DFT results

Task: estimate the r2SCAN on r2SCAN+rVV10 geometries result for intact adsorbed NH2 on bare Ru(0001) (coverage 0.99 per nm²).
Answer: work function of the adsorbate-covered surface 4.61 eV

Q: What does r2SCAN on r2SCAN+rVV10 geometries give for the adsorbed product of the step ZnEt* → Zn* + Et* (earlier: ZnEt2 dissociates at its bond to Et) on clean Mo(110) surface (surface coverage 0.89 nm⁻²) (remark: the product may have lower forms)?
A: The work function of the adsorbate-covered surface is 3.57 eV.